When a Si dangling bond (backed by three Si, a centre of the Pb family) with B in place of the Si near the interface of SiO2 on strained Si0.75Ge0.25(110), lattice-matched in-plane to Si (0.8 Å into the Si0.75Ge0.25 from interface 2) is calculated with r²SCAN (remark: one site in one model; one charge is only metastable; the same calculation in HSE06 missed its lab check), the energy of the 0/-1 transition level relative to the valence-band edge of Si0.75Ge0.25 is 0.61 eV.
We ran r²SCAN on V_Si near the fully strained Si0.75Ge0.25/Si(001) heterointerface (3.4 Å into the Si from interface 1) (remark: one site in one model; the same calculation in HSE06 missed its lab check) and found that its energy of the -1/-2 transition level relative to the valence-band edge of Si0.75Ge0.25 is 0.40 eV.
When interstitial hydrogen near the interface of a HfO2/SiO2 stack on Si0.75Ge0.25(001) strained to the Si lattice (0.6 Å into the Si0.75Ge0.25 from interface 1, the upper (001) face of Si0.75Ge0.25 against SiO2, bonded to 2 Si at charge +1, bonded to 1 Si at charge -1) is calculated with HSE (remark: one site in one model; a metastable level; this method missed its lab check), the energy of the +1/0 transition level relative to the valence-band edge of Si0.75Ge0.25 is 0.73 eV, the CTL (+1/0) depth below the Si0.75Ge0.25 CBM is 0.18 eV, the +1/0 trap level above the valence band edge of amorphous SiO2 is 4.95 eV, the E_CBM(a-SiO2) − ε(+1/0) is 2.52 eV, the +1/0 trap level above the valence band edge of amorphous HfO2 is 4.19 eV and the E_CBM(a-HfO2) − ε(+1/0) is 1.37 eV.